Simulation summary

dissociation of adsorbed Mo(C₆H₆) into adsorbed Mo and adsorbed C₆H₆ on the Si-terminated Mo₅Si₃(110) surface; rev-vdW-DF2 (remark: this method puts whole depositions too far uphill); ΔE_rxn (species adsorbed separately): 2.45 eV
the gas-phase silylation MoO2(acac)2 + SiHCl3 → MoO2(SiCl3)(acac) + Hacac, Hacac: acetylacetone (enol), acac: acetylacetonate; ωB97X-D3(BJ) (remark: a species has a lower, rearranged form); Mo-Si bond length in the first product (bond formed by the reaction): 2.53 Å; Mayer bond index for the Mo-Si bond formed in the first product: 0.89; Hirshfeld charge of Mo in the first product: 0.81 e
hydrogen-terminated silicon (100)-(2×1) with singly capped dimer atoms and 0.8 × 10¹⁴ cm⁻² of iodine in place of hydrogen, recoil ejection of I from the surface, single trajectory, topmost I bonded to 1 surface Si atom and given 4.331 eV of kinetic energy along the outward normal, 1.18 nm² supercell, T = 0 K; r2SCAN molecular dynamics; sphere-integrated magnetic moment on the I after 20.59 fs: 0.00 μ_B; sphere-integrated magnetic moment on the I after 42.59 fs: 0.00 μ_B; sphere-integrated magnetic moment on the I after 71.19 fs: 0.00 μ_B; sphere-integrated magnetic moment on the I after 104.19 fs: 0.00 μ_B; sphere-integrated magnetic moment on the I after 148.19 fs: 0.38 μ_B
the aqueous cleavage of the Si-N bond of Si(OH)3-NHSi(NH2)3 (a cluster model of silicon nitride) by acid hydrolysis with H3O⁺, 3 further explicit waters, etchant at 1 mol/L, associative path; LC-ωPBE-D3(BJ)/SMD//B3LYP-D4 (remark: this method missed its lab check); ΔG of the reactant complex vs. separated reactants (25 °C): -21.9 kJ mol⁻¹; Gibbs energy of activation Δ‡G for TS1 measured from the isolated reactants (formation of the Si-O bond, 25 °C): 32.0 kJ mol⁻¹; ΔG of the first intermediate (adduct) vs. separated reactants at 25 °C: 12.4 kJ mol⁻¹; relative free energy of the second transition structure (H transfer) at 25 °C, with the sum of the isolated reactants set to zero: 20.8 kJ mol⁻¹; ΔG(IM2) relative to isolated reactants (adduct, T = 25 °C): -8.3 kJ mol⁻¹; TS3 free energy vs. free reactants (Si-N bond rupture, 25 °C): 0.3 kJ mol⁻¹
periclase (magnesium oxide), diffusion of Mg-site Li via Mg vacancies, path: the lowest for long-range travel, charge -3; PBEsol (remark: the pair may not be bound; a rival form or path lies close; not checked against measurements); minimum eigenvalue of ΔP_ij = P_ij(saddle) − ⟨P_ij(ground state)⟩, averaged over orientations, P being the elastic dipole tensor (positive for expansion): -0.3 eV; intermediate principal component of the activation elastic dipole, saddle point minus orientation-averaged ground state (positive if it expands the crystal): 4.2 eV; largest principal value of the saddle-point elastic dipole tensor relative to the orientationally averaged ground-state dipole tensor (positive for lattice expansion): 12.8 eV
wurtzite gallium nitride, P-N pair (P_N–Nᵢ), charge 0, spin 1/2, about Cs symmetry, nucleus: N with 4 Ga at 1.91 to 1.96 Å, 3.03 Å from the atom with the most spin, mean of 2 alike; DD-PBE0 on HSE06 geometries; ¹⁴N Fermi contact hyperfine constant: 9.55 MHz; axial part b of the ¹⁴N hyperfine interaction (A∥ = a_iso + 2b): 1.23 MHz; e²Qq/h (¹⁴N): -1.10 MHz; spin density integrated over the atom's Voronoi cell: 0.027 electrons
bare Co(0001) substrate, ordered monolayer of the carboxylic acid C7HF5O2 (R-COOH → RCOO* + ½ H2, R = pentafluorophenyl), molecular coverage 2.72 nm⁻², 1 per periodic cell; rev-vdW-DF2 (remark: this kind of calculation missed its lab check; such changes were mostly too negative); Φ_coated − Φ_uncoated: -0.02 eV
CH₃CH₂OH(ads) → CH₃CH₂O(ads) + H(ads) on Mo(110) at an O precoverage of 10.7 nm⁻², slab cell with a surface area of 1.12 nm²; harmonic transition-state theory on rev-vdW-DF2 (remark: this method missed its lab check on clean surfaces' barriers; the layer has a lower arrangement that the search missed; any barrier to entering the layer is left out); log10 of the reactive sticking coefficient at 300 °C, neglecting site blocking by the layer: 0.0
WN (tungsten mononitride) (#221), diffusion of interstitial Bi; optB86b-vdW on r2SCAN geometries (remark: not checked against measurements; a lower path may be missing); 3D migration barrier: 4.21 eV; dissolution energy of Bi at the rate-limiting saddle point (reference: bulk bismuth): 10.90 eV; migration barrier for purely interstitial diffusion, without occupying a host lattice site: 4.28 eV
C₂H₄ adsorbed on low-cristobalite SiO₂(101) with a surface F density of 4.9 nm⁻², associative (non-dissociative) adsorption at 0.61 nm⁻²; r2SCAN+rVV10; shortest non-bonded adsorbate C to surface O distance: 3.23 Å; largest change in carbon-hydrogen bond length on adsorption: 0.002 Å; largest Δr(C–C) upon adsorption: 0.001 Å
single interstitial Nb atom in a-Si₃N₄, charge state q = +1, lowest-energy site per supercell, averaged over supercells; r²SCAN (remark: a learned potential made the glass; the guest binds to a flaw of the glass in some cells); net atomic charge of Nb from Bader analysis: 1.58 e; total magnetisation: 1 μ_B
4H-SiC(0001̄) with a full H monolayer on the surface C atoms, after 12.2 nm⁻² of the H have been replaced by I, removal of one surface atom as CI4(g), 0.98 nm² slab cell; rev-vdW-DF2//r2SCAN+rVV10 (remark: not checked against measurements; a rebuilt layer, which a real surface needn't reach; an upper bound; on the hexagonally stacked one of this polytype's two terraces); energy required for removal at the least strongly held site found, any ligands being taken from the surface: 5.93 eV